Computed values

tetragonal Cu2YGeP (I4mm)
functional: r2SCAN
N(E) within ~0.2 eV of E_F: 0.426 states/eV per atom
Drude ħω_p (rms average over x, y and z): 4.613 eV
Drude ħω_p (ab-plane component): 4.096 eV
bare c-axis plasma frequency ω_p,c: 5.503 eV
ρ × λ (directional average): 12.47 10⁻¹⁶ Ω m²
in-plane ρλ product: 17.03 10⁻¹⁶ Ω m²

orthorhombic CuIrW2 (Cmmm)
functional: HISS
remark: doubtful
mean Fermi speed: 6.406 10⁵ m/s